DFT results

Task: estimate the DFT-PBE result for orthorhombic MoO$_6$W [Amm2, No. 38] ((001)-plane biaxial strain: +1.6%, cell clamped out of plane) (remark: doubtful).
Answer: orientationally averaged effective hole mass (harmonic average) 1.714 m_0

Task: estimate the WC result for trigonal C$_2$HfSi [P3m1, No. 156].
Answer: m$_e$* 0.65 m_0

Task: estimate the DFT-HSE06 result for a sheet of Sb2SeTe2 (-3% biaxial strain in its plane) (remark: doubtful).
Answer: E$_{vac}$ − E$_{CBM}$ 3.52 eV

Q: What does MACE-MPA-0 (machine-learned potential) give for AgIn4 [Ccce]?
A: The volume per atom is 25.9 Å³ per atom.

Task: estimate the PBE+U result for CsK2Mn2F9 [P-62c].
Answer: formation energy from the elements -2.86 eV per atom

Task: estimate the PET-MAD-S 1.6 (machine-learned potential) result for trigonal BeSeTeZn [P3m1, No. 156] (remark: without LO-TO splitting).
Answer: highest Γ-point phonon frequency 464 cm^-1

Q: What does PET-OMat-S (machine-learned potential) give for trigonal Hg$_8$S$_4$SeTe$_3$ [P3m1, No. 156]?
A: The frequency of the lowest Γ-point optical mode (negative values denote imaginary frequencies) is 10.30 cm^-1.

Q: What does DFT-r2SCAN give for Mg2Cd3Hg3Te8 [P222]?
A: The m$_e$* is 0.08 m_0.

Task: estimate the DFT-PBEsol result for pyrite-type CdS$_2$ (uniaxially strained by +3% along [111], zero transverse strain).
Answer: frequency of the lowest Γ-point optical mode (negative values denote imaginary frequencies) 50.40 cm^-1

Task: estimate the rSCAN result for orthorhombic BaPb [Cmcm, No. 63] (biaxial ε$_∥$ = -1.6%, (001) plane) (remark: doubtful).
Answer: density of states N(E) averaged over approximately E$_F$ ± 0.2 eV 0.334 states/eV per atom

Q: What does PBE+SOC give for wurtzite SiGe [P63mc]?
A: The volume per atom is 22.1 Å³ per atom.

Q: What does DFT-PBEsol give for ScAuCdAl [F-43m]?
A: The length of lattice vector a is 6.638 Å, the mass density is 8.660 g/cm³ and the nearest-neighbor distance averaged over all atoms is 2.874 Å.